Calculated properties

formula	case	functional	remark	result
HfO2, polar orthorhombic phase (Pca21)	(001) film, εxx = εyy = -3%, lowest unconstrained switching pathway found, 32 f.u. switched	HSE06 on r2SCAN+rVV10 geometries	not checked against measurements; the path passes a structure below both polar states	ΔEsw (switching barrier) 32.4 meV per formula unit
EtCOOH adsorbed on Si(100)-(2×1), with one OH and one H on each dimer, and every OH on the same side of the row	undissociated, 0.85 molecules/nm²	r2SCAN+rVV10	not checked against measurements; at best metastable, as a reacted form is lower in r2SCAN+rVV10	ΔE_ads (negative means binding) -0.79 eV
clean W(110)	HfCl4 adsorbed on a full inhibitor layer of trichloro(propyl)silane (bound by Si(nPr)Cl3 → SiC3H7* + 3 Cl*; 1.3 per nm²), less one molecule per cell,, surface cell area 1.48 nm², p = 10 Pa	transition-state theory on rev-vdW-DF2//r2SCAN+rVV10	not checked against measurements; with estimated vibrations	log10 of the equilibrium fractional coverage by the intact molecule at 250 °C, ignoring reactions 0.0
amorphous indium-gallium oxide (3:1 In:Ga)	O atom (bonded to 3 In and 1 Ga at 1.90 to 2.30 Å), no defects, quench #2	HSE06 on r2SCAN geometries	such values missed their lab check; a learned potential made the glass; the sign means little, as η is near 1	¹⁷O QCC (C_Q) -2.05 MHz
gas-phase dissociative electron attachment e⁻ + Si(vinyl)4 → Si(vinyl)3 + C2H3⁻	-	CCSD(T)//ωB97X-D3(BJ)	not checked against measurements	Eth (thermochemical, 0 K) 3.46 eV
amorphous SiO2 with 4.1 OH per nm²	tricarbonyl(trimethylenemethane)ruthenium adsorbed on a full inhibitor layer of butyl(dimethylamino)dimethylsilane (bound by SiMe2(nBu)(NMe2) + H* → SiC6H15* + C2H7N; 2.1 per nm²), less one molecule per cell,, 1.45 nm² cell	r2SCAN+rVV10	one patch of a glass that a learned potential made; the slab has a lower form	shortest carbon–hydrogen distance, from the molecule to the surface 2.35 Å; Ru height of the precursor above the pristine layer's top heavy atom -1.8 Å; net charge of the adsorbed molecule by Bader charge analysis 0.02 e
a single Pd adatom at an A step (with a square microfacet) of Pd(111)	-	transition-state theory on RPBE with PBEsol's prefactor	the same calculation in r2SCAN+rVV10 missed its lab check on barriers; the slab's magnetism may be an artefact; only a scale, as the barrier is under 3 kT	terrace site-to-site jump frequency per path at 250 °C 1.8e+11 s⁻¹; terrace site-to-site jump frequency per path at 400 °C 3e+11 s⁻¹
amorphous In-Ga-Zn oxide (In:Ga:Zn = 2:1:2)	O atom (neighbours Ga at 1.86 Å (which has 4 O), Ga at 1.86 Å (3 O), In at 2.18 Å (6 O); 5.42 Å from the defect) at an O vacancy holding one H (charge 0; as H on metal; the missing O was bonded to 2 In and 2 Zn; nearest metals Zn at 1.9 Å, In at 2.1 Å, In at 2.3 Å, Zn at 2.4 Å and Ga at 2.7 Å)	LAK on r2SCAN geometries	not checked against measurements; a learned potential made the glass; it may ionize in a larger cell; this form is never the stable one in HSE06	¹⁷O isotropic hfcc -61.3 MHz; ¹⁷O HFC tensor principal value of least magnitude -49.7 MHz; principal value of A(¹⁷O) with the second-largest magnitude -49.9 MHz; largest-magnitude principal value of the ¹⁷O hyperfine tensor -84.2 MHz
clean CoSi2(111) surface with Si–Co–Si trilayer termination	I atom (bonded to Co and Si of the surface; one of 2 alike) of reacted SiH2I2 (split into SiH2 (on Co and Si) and 2 × I (on Co and Si)), areal coverage of 0.91 per square nanometer	r2SCAN ΔSCF on r2SCAN+rVV10 geometries	not checked against measurements; other products may be lower	ΔEB(I 3d5/2) relative to Si-bonded I in SiH2I2 gas with the surface's pre-adsorption work function added -1.96 eV; I 3d5/2 binding-energy shift excluding final-state relaxation, relative to I bound to Si in gaseous SiH2I2 and aligned to the vacuum level by adding the adsorbate-free work function 1.05 eV; final-state component ΔE_final of the I 3d5/2 shift from I bonded to Si in SiH2I2 gas, after addition of the work function of the surface without adsorbate -3.01 eV
stack of MoS2, WS2 and WS2 (bottom to top) in AbA BcB CaC stacking	registry given bottom first, anions in caps, strained to a shared lattice constant a	HSE06 on r2SCAN+rVV10 geometries	not checked against measurements	calculated band gap Eg 1.4 eV
the aqueous conversion of [W(OH)3(H2O)3]⁺ (distorted octahedral, triplet) to [W(OH)3(H2O)2]⁺ (trigonal bipyramidal, triplet)	balanced by liquid water	LC-ωPBE-D3(BJ)/SMD//B3LYP-D4 with no outer waters	not checked against measurements	standard Gibbs free energy change at 25 °C 5.7 kJ/mol
Ga2O3 in the amorphous phase	13 O atoms (those within 4 Å of the defect) at an O vacancy holding one H (charge +1; as H on metal; the missing O was bonded to 4 Ga; nearest metals Ga at 1.8 Å, Ga at 2.1 Å, Ga at 2.2 Å, Ga at 2.3 Å and Ga at 3.4 Å)	r2SCAN	not checked against measurements; a learned potential made the glass; without the cell's charged background, about 0.2 eV higher per unit of positive charge	average initial-state O 1s core-level binding energy shift relative to the same atoms in the defect-free structure 0.23 eV
rutile TiO2	gallium atom occupying a titanium lattice site (Ga_Ti)	HSE06	the host's gap is unsure; not checked against measurements	(+/−) CTL above the VBM 0.42 eV; (+/−) CTL below the CBM 2.99 eV
glassy HfF4	top Hf atom (originally bonded to 6 F) carrying 2 CO, 1.39 nm² supercell	r2SCAN+rVV10	a state may be metastable; one site of one small amorphous model	Bader partial charge on the hafnium atom 2.87 e; summed ligand Bader charge 0.10 e; outward shift of the Hf atom -0.06 Å; shortest Hf–surface bond length 2.11 Å; Nb(Hf–surface), remaining 4
amorphous indium-gallium oxide (1:2 In:Ga)	O atom (bonded to 2 In and 1 Ga; 2.86 Å from the defect) at interstitial H (charge -1; as H on metal; nearest metals In at 1.8 Å, Ga at 1.9 Å, Ga at 3.2 Å, In at 3.3 Å and Ga at 3.7 Å)	LAK on r2SCAN geometries	such values missed their lab check; a learned potential made the glass; usually not the lowest form at this charge	¹⁷O QCC (C_Q) 4.80 MHz
dissociation of adsorbed CH3CNCH3 into CH3NCCH2* and H* on Al-terminated RuAl(100)	-	rev-vdW-DF2	not checked against measurements	energy change of the surface reaction, each species adsorbed on its own 0.20 eV